DFT results

PBEsol gives smithsonite (zinc(II) carbonate) (R-3c) (under an applied pressure of 5 GPa) a relative change in volume ΔV/V0 of -3.589 %. PBEsol predicts that BaO6PbZr2 (P4/mmm) (under an applied pressure of 6 GPa) has a relative change in volume ΔV/V0 of -3.295 %. PBEsol predicts that HgZnSTe (P3m1) (at 3 GPa) has a relative change in volume ΔV/V0 of -5.277 %. PBE gives yttrium orthotantalate (P-4m2) (under an applied pressure of 8 GPa) a relative change in volume ΔV/V0 of -4.288 %.